Simulation summary

monoclinic GeSiCSn (Cm, no. 8)
functional: PBE
a-axis lattice constant: 13.52 angstrom
cell parameter along the b axis: 3.803 angstrom
c-axis length: 6.515 angstrom
density: 5.119 g/cm3
average distance from each atom to its closest neighbor: 2.124 angstrom
angle between the a and c axes of the conventional cell: 116.3 °

rhombohedral CoMo (R-3m, no. 166), -0.75% biaxial strain in the (0001) plane
functional: PBE
a-axis lattice constant: 2.653 angstrom
c-axis length: 13.03 angstrom
density: 9.710 g/cm3
average distance from each atom to its closest neighbor: 2.653 angstrom
shortest center-to-vertex distance in the Mo coordination polyhedron: 2.653 angstrom
longest Mo bond length in the first coordination shell: 2.658 angstrom

orthorhombic CdYRbN2 (P222, no. 16), +2.4% biaxial strain in the (100) plane
functional: PBEsol
a-axis lattice constant: 5.879 angstrom
cell parameter along the b axis: 6.266 angstrom
c-axis length: 6.841 angstrom
density: 4.148 g/cm3
average distance from each atom to its closest neighbor: 2.501 angstrom
shortest center-to-vertex distance in the Cd coordination polyhedron: 2.382 angstrom

rhombohedral AlZnScO4 (R3m, no. 160), +2% biaxial strain in the (0001) plane
functional: PBEsol
a-axis lattice constant: 3.278 angstrom
c-axis length: 24.79 angstrom
density: 4.347 g/cm3
average distance from each atom to its closest neighbor: 1.925 angstrom
shortest center-to-vertex distance in the O coordination polyhedron: 1.850 angstrom
longest O bond length in the first coordination shell: 2.144 angstrom